Calculated properties

Task: estimate the r2SCAN+rVV10 result for the band of the O-H stretch of OH bonded to Si (2 modes per cell) at the reacting site after the step Hf-O-H* + HfCl4 → Hf-O-HfCl3* + HCl (earlier: HfCl4 binds at O-H and loses Cl as HCl, then H2O replaces the grafted group's Cl with OH, releasing HCl (three times)) on α-cristobalite SiO2(101) with 4.9 single silanols per nm² (1.6 nm² cell) (remark: such values missed their lab check in r2SCAN+rVV10; the product may have lower forms).
Answer: intensity-weighted mean harmonic frequency 3795 cm^-1, anharmonicity-corrected wavenumber (Morse model) 3606 cm^-1 and ν̃_harm with H replaced by ²H 2764 cm^-1

Q: What does r2SCAN+rVV10 give for the reaction O-H* + TiBr4 → O-TiBr3* + HBr (first ligand exchange) on hydroxylated α-Al2O3(0001) surface with 15.3 nm⁻² of bridging OH (in-plane supercell area of 1.37 nm²) (remark: not checked against measurements)?
A: The adsorption energy E_ads of the reactant (negative = exothermic) is -1.52 eV, the E(separated products) − E(separated reactants) is -0.71 eV, the reaction energy from separated reactants to separated products at the most favorable site found is -1.34 eV, the E(adsorbed products before desorption) − E(separated reactants) is -1.18 eV and the ΔE for desorption of the volatile product is 0.47 eV.

Task: estimate the DD-r2SCAN result for a Tc atom occupying a Mg lattice site (Tc_Mg) in MgO (μ_tot(q = +3) = 2 μB, μ_tot(q = +2) = 3 μB) (remark: such values missed their lab check).
Answer: emission bandwidth at 0 K for electron capture by a center of charge +3 0.76 eV

Q: What does r2SCAN+rVV10 give for a 2-atom Ag cluster on Mo(110), with half a layer of O in threefold hollows (2×1) (lowest flat-lying form)?
A: The d_min(Ag-Ag) in the cluster is 2.78 Å, the nearest-neighbor distance to a surface Mo atom is 2.80 Å, the overall charge state of the cluster from Bader charge analysis is -0.03 e, the net spin magnetization of the cluster by Hirshfeld partitioning is 0.0 Bohr magnetons and the adhesion energy of the cluster to the support, without cluster relaxation energy (positive = attractive) is 3.44 eV.

Task: estimate the r2SCAN+rVV10//rev-vdW-DF2 result for the reaction Cu(P(CH3)3)(acac)* → Cu(P(CH3)3)* + acac* on Al-terminated θ-CuAl2(001) precovered with 10.9 Al per nm² (1.83 nm² cell, acac: acetylacetonate) (remark: the same calculation in rev-vdW-DF2 missed its lab check on clean surfaces' barriers; the surface itself rearranges; an adsorbed state may be short-lived; it may split as it lands; the saddle has no imaginary mode on a rigid slab; an earlier saddle may be higher).
Answer: E_TS − E_IS, with the adsorbed reactant as initial state 0.01 eV

Task: estimate the GGA-PBEsol result for fcc Au Σ7 (321)[-111] symmetric tilt GB with K substituted for Au (GB doped with 1 K per 0.32 nm², tension along z (GB normal) at 0 K, ε_xx = ε_yy = 0, 44-site bicrystal, min. width 5.1 Å, inter-GB distance 12 Å, ε_zz referred to the undoped bicrystal length, σ_zz > 0 for tension).
Answer: σ_nn(ε = 0%) -4.3 GPa, σ_nn(ε = 3%) 1.1 GPa and σ_nn(ε = 6%) 2.5 GPa

Q: What does ωB97X-D3(BJ) give for the gas-phase abstraction pathway from MoCl4 + GeH3 to MoCl3 + GeH3Cl?
A: The Hirshfeld charge q(Mo) in the first product is 0.56 e, the r(Ge–Cl) for the bond formed in the second product is 2.15 Å, the Mayer bond index for the Ge-Cl bond formed in the second product is 1.01 and the Hirshfeld charge on Ge in the second product is 0.33 e.

Task: estimate the HSE06 ΔSCF on r2SCAN+rVV10 geometries result for a Ta atom (in Cl4Ta; bonded to 4 Cl, and to 2 O of the surface) of the adsorbed product of the step O-H* + TaCl5 → O-TaCl4* + HCl on hydroxylated monoclinic ZrO2(-111), with 4.5 bridging OH per nm² (coverage 0.75 per nm²) (remark: not checked against measurements; the product may have lower forms; less sure for a transition metal in a compound).
Answer: Ta 4f7/2 BE shift from Ta with 5 bonded Cl neighbors in TaCl5 vapor -2.81 eV

Task: estimate the ωB97M-V//ωB97X-D3(BJ) result for the gas-phase dissociation MnCp(CO)2(NH3)⁻ (in loosely held pieces) → MnCp(CO)2⁻ + NH3 (remark: not checked against measurements; the double hybrid and the other functionals disagree).
Answer: energy of dissociation at 0 K 0.26 eV

Q: What does r2SCAN meta-GGA give for an O atom (bonded to 1 In and 3 Zn; 3.63 Å from the defect) at interstitial H (charge -1; as a hydroxyl; nearest metals Zn at 2.5 Å, Zn at 2.6 Å, Ga at 2.7 Å, In at 2.7 Å and In at 2.8 Å) in amorphous InGaZnO_x (In/Ga/Zn molar ratio 5/1/6) (remark: such values missed their lab check; a learned potential made the glass; it may ionize in a larger cell; metals trap two of the electrons, and in HSE06 such forms are almost never as stable as charge +1; includes a lasting rearrangement of the glass)?
A: The ¹⁷O NMR quadrupolar coupling parameter C_Q is 3.04 MHz and the asymmetry η_Q of the quadrupole coupling tensor is 0.55.

Task: estimate the rev-vdW-DF2 result for adsorbed Si atom on δ-phase Ni2Si(100) (setting b < a < c) with Ni termination and a precoverage of 2.9 PF3 per nm² (in-plane cell area 1.05 nm²).
Answer: q_ads (Bader) 0.27 e, change in work function due to adsorption 0.00 eV and ω_max of the adsorbate (harmonic) 249 cm^-1

Task: estimate the r2SCAN+rVV10 on rescaled PBEsol geometries result for the [001]-oriented step edge on the (110) face of Rh (Fm-3m, cubic) (no reconstruction, monolayer-high, from the (650) vicinal surface with 14.7 Å wide terraces) (remark: run without spin, though a magnetic state lies lower; rough, as it depends on the slab's thickness; such dipoles came out smaller than the few measured ones).
Answer: dipole moment per step-edge period μ_step (positive for a work function decrease) 0.040 D

Q: What does r2SCAN+rVV10 give for a perovskite SrZrO3 supercell of 8 formula units with 1 Zr replaced by Sr and 1 O removed (space group P1, fully optimized lattice, most stable atomic arrangement found) (remark: not checked against measurements)?
A: The ⟨Sr–X⟩ bond length is 2.602 Å, the d_min of Sr bonds is 2.313 Å, the effective number of neighbours coordinating strontium is 6.7, the largest Sr displacement magnitude u_max from ideal positions is 0.36 Å, the ⟨Zr–X⟩ bond length is 2.092 Å and the d_min of Zr bonds is 1.889 Å.

Task: estimate the HSE06-D3(BJ) on r2SCAN+rVV10 geometries result for a bilayer of PtSSe (Se-Pt-S from the bottom) on PtSSe (S-Pt-Se from the bottom) midway between AbC AcB and AbC BaC stacking (sites labeled bottom to top, uppercase for anions and lowercase for cations) (remark: not checked against measurements; sensitive to the layer spacing, which this method didn't relax).
Answer: E − E(AbC AcB) 38.78 meV per unit cell

Task: estimate the r2SCAN meta-GGA result for the O-H pair (O_i–H_i) in cubic Y2O3 (charge +1, C1 symmetry, atom: the defect's H, with 1 O and 3 Y as neighbours) (remark: the structure may be metastable in r2SCAN).
Answer: on-site force constant along the stiffest axis (all other atoms fixed) 38.4 eV/Å², on-site force constant along the intermediate principal axis (all other atoms fixed) 3.31 eV/Å², on-site force constant along the softest direction (all other atoms fixed) 2.46 eV/Å² and E_ZP(H) − E_ZP(D) in the harmonic approximation 88 meV

Task: estimate the LAK on r2SCAN geometries result for an O atom (bonded to 4 Zn; 2.63 Å from the defect) at interstitial H (charge -1; as a hydroxyl; nearest metals Zn at 2.2 Å, In at 2.5 Å, Zn at 2.5 Å, Zn at 2.6 Å and Zn at 2.7 Å) in a-InZnO (In:Zn = 1:2) (remark: such values missed their lab check; a learned potential made the glass; it may ionize in a larger cell; metals trap two of the electrons, and in HSE06 such forms are almost never as stable as charge +1; includes a lasting rearrangement of the glass).
Answer: ¹⁷O NMR quadrupolar coupling parameter C_Q -2.89 MHz

Task: estimate the r2SCAN ΔSCF on r2SCAN+rVV10 geometries result for an N atom (in C8H26HfN4; bonded to 2 C and Hf; one of 2 alike) of reacted Hf(NMe2)4 (turned into C8H26HfN4 (with H2 from the slab, on O)) on AlN(0001), with OH on three in four of the top Al atoms and H2O on the rest (coverage 1.00 per nm²) (remark: its lab check passed, but had no case like this; the slab has an unscreened polarization field; the surface is metastable, as it has a lower form; the slab's own field lowers the top's lines by roughly 0.55 eV against the substrate's; other products may be lower).
Answer: N 1s BE (vs. E_vac of the adsorbate-free surface, one-point calibration to experiment) 403.64 eV, ΔE_B(N 1s) relative to the substrate line 1.85 eV and ΔBE_initial(N 1s) vs. substrate peak 1.33 eV

Q: What does r2SCAN meta-GGA give for a Ga atom (with a share of the trapped electrons; neighbours O at 1.87, 1.96 and 2.21 Å; nearest metal In at 2.68 Å; 1.25 Å from the defect) at an O vacancy (charge 0; the missing O was bonded to 1 In and 2 Ga; nearest metals Ga at 1.2 Å, In at 2.2 Å, Ga at 2.6 Å, Ga at 2.8 Å and Ga at 3.5 Å) in amorphous In-Ga oxide (In:Ga = 1:2) (remark: such values missed their lab check; a learned potential made the glass)?
A: The NQCC C_Q for Ga-71 is 31.2 MHz and the asymmetry η_Q of the quadrupole coupling tensor is 0.34.

Task: estimate the r2SCAN meta-GGA result for the interstitial-substitutional O-P pair (P on the Ru site) in Ru (P6_3/mmc, hexagonal) (96-site cell, 1.67 Å separation, no common host neighbours, O with 4 Ru neighbours).
Answer: distance of the phosphorus atom from its nominal lattice position 0.62 Å

Task: estimate the LAK on r2SCAN geometries result for an O atom (bonded to 2 Ga and 1 Zn; 2.81 Å from the defect) at an O vacancy holding one H (charge -1; as H on metal; the missing O was bonded to 2 In, 1 Ga and 1 Zn; nearest metals Ga at 1.9 Å, Zn at 2.1 Å, In at 2.2 Å, In at 2.4 Å and In at 3.6 Å) in amorphous In-Ga-Zn oxide (In:Ga:Zn = 3:2:1) (remark: such values missed their lab check; a learned potential made the glass; it may ionize in a larger cell; metals trap two of the electrons, and in HSE06 such forms are almost never as stable as charge +1).
Answer: ¹⁷O NMR quadrupolar coupling parameter C_Q 5.60 MHz

Q: What does HSE06 ΔSCF on r2SCAN+rVV10 geometries give for a surface Hf atom (bonded to 6 O, and to N of the adsorbate; 1.5 Å below the adsorbate-free surface's top heavy atom; one of 2 alike) beside intact adsorbed Mo(NtBu)2(NMe2)2 on hydroxylated monoclinic HfO2(-111), with 2.3 terminal OH and 2.3 bridging OH per nm² (coverage 0.57 per nm²) (remark: its lab check passed, but had no case like this; less sure for a transition metal in a compound)?
A: The ΔE_B(Hf 4f7/2) relative to the substrate line is -0.06 eV.

Task: estimate the ωB97X-D3(BJ) result for the gas-phase oxidative addition TaHCp2 + HF → TaH2Cp2F.
Answer: charge on the tantalum centre in the product by Hirshfeld partitioning 0.40 e

Q: What does G0W0@ωB97X-D3(BJ)//ωB97X-D3(BJ) give for gaseous Mo(acac)3 (name: tris(acetylacetonato)molybdenum) (remark: not checked against measurements)?
A: The ionisation energy of occupied level 13, counted from the highest, degenerate levels grouped is 13.4 eV, the ionisation energy of occupied level 14, counted from the highest, degenerate levels grouped is 13.6 eV, the ionisation energy of occupied level 15, counted from the highest, degenerate levels grouped is 14.0 eV, the ionisation energy of occupied level 16, counted from the highest, degenerate levels grouped is 14.1 eV, the ionisation energy of occupied level 17, counted from the highest, degenerate levels grouped is 14.3 eV and the ionisation energy of occupied level 18, counted from the highest, degenerate levels grouped is 14.8 eV.

Task: estimate the r2SCAN meta-GGA result for heavily doped AlAs (F-43m) with 3.12% substitution of Al by Si ([Si] = 6.8×10²⁰ cm⁻³) (periodic charge-neutral doping, pristine r2SCAN lattice constants) (remark: not checked against measurements).
Answer: difference in Fermi level depth in the conduction band (with SOC minus without, undoped host, rigid bands, equal electron count) 0.000 eV

Q: What does optB88-vdW//rev-vdW-DF2 give for IrF adsorbed on Ir(111) precovered with 23.3 B per nm² (1.03 nm² cell) (remark: the same calculation in rev-vdW-DF2 missed its lab check on clean surfaces; the surface itself rearranges; the search may have missed a lower arrangement of the layer)?
A: The reaction energy of formation from solid iridium, gaseous HF and gaseous H2 is -0.63 eV and the adsorption energy relative to that on the clean surface (positive = destabilized) is -1.21 eV.

Q: What does binary-encounter-Bethe (BEB) theory on G0W0 levels//ωB97X-D3(BJ) give for gaseous Mo(NtBu)(OH) (name: (tert-butylimido)(hydroxo)molybdenum) (remark: not checked against measurements)?
A: The total electron-impact ionization cross section at 8 eV is 0.0432 Å², the total electron-impact ionization cross section at 10 eV is 0.630 Å², the total electron-impact ionization cross section at 12 eV is 1.66 Å², the total electron-impact ionization cross section at 15 eV is 4.23 Å², the total electron-impact ionization cross section at 20 eV is 9.14 Å² and the total electron-impact ionization cross section at 30 eV is 15.8 Å².

Task: estimate the r2SCAN+rVV10 result for the band of the bend of NH bonded to two Si (the higher in wavenumber of 2 such; 3 modes per cell) at the reacting site after the step N-H* + SiHCl3 → N-SiHCl2* + HCl on β-Si3N4(0001) covered with NH2 (6.0 nm⁻²) and NH (6.0 nm⁻²) (in-plane cell area of 1.5 nm²) (remark: such values missed their lab check in r2SCAN+rVV10; the product may have lower forms).
Answer: lower end of the band's harmonic frequency range 1180 cm^-1, maximum harmonic wavenumber among the band's modes 1236 cm^-1, harmonic wavenumber for polarization perpendicular to the surface 1223 cm^-1 and harmonic frequency ω as probed by a surface-parallel IR field 1195 cm^-1

Q: What does rev-vdW-DF2 give for an ordered monolayer of the sulfonic acid C8H18O3S (R-SO3H → RSO3* + H*, R = octyl, H* on a surface anion) on clean hexagonal La2O3(0001) slab (molecules packed at 2.99 per nm², 2 to a cell) (remark: this kind of calculation missed its lab check; such changes were mostly too negative; includes a rearrangement of the surface)?
A: The WF shift vs. uncoated substrate (flat-band vacuum-level step) is -0.38 eV.

Q: What does one-shot HSE06 on r2SCAN+rVV10 orbitals and geometries give for a slab model of the tetragonal Hf0.5Zr0.5O2 (001) surface (P42/nmc, free-standing, 8 cation layers) (cations ordered in alternating Hf and Zr planes, 2 H2O added to each face of the 26 Å² surface cell, Miller indices for a 3.6 × 3.6 × 5.2 Å cell) (remark: not checked against measurements)?
A: The relative energy of the parent bulk polymorph, referenced to bulk monoclinic P21/c is 125.5 meV per cation.

Q: What does r2SCAN+rVV10 on rev-vdW-DF2 geometries give for an ordered monolayer of the amine C12H27N (R-NH2 → RNH2*, R = dodecyl) on (111) face of bare nickel (remark: not checked against measurements; a small difference, which magnifies errors)?
A: The reaction energy per additional molecule as coverage goes from 3.85 to 4.81 nm⁻² (negative if favourable) is -1.4 eV and the reaction energy per additional molecule as coverage goes from 4.81 to 5.50 nm⁻² (negative if favourable) is -1.6 eV.

Task: estimate the r2SCAN+rVV10 result for a surface C atom (bonded to H and 3 C; 0.1 Å above the adsorbate-free surface's top heavy atom) beside reacted MeOH (split into CH3O (on C) and H (on C)) on (2×1)-reconstructed bare diamond(100) surface with unbuckled dimers (adsorbed at an areal density of 0.99/nm²) (remark: other products may be lower).
Answer: r(C-H) 1.09 Å, smallest bond length d(C–C) 1.53 Å and longest C–C bond 1.63 Å

Q: What does LAK on r2SCAN geometries give for an O atom (bonded to 1 In and 2 Ga at 1.84 to 2.18 Å) (the higher in coupling of 2 such) in a-InGaO (In:Ga = 1:1) (undefected host, quenched structure no. 7) (remark: such values missed their lab check; a learned potential made the glass)?
A: The ¹⁷O NMR quadrupolar coupling parameter C_Q is 4.35 MHz.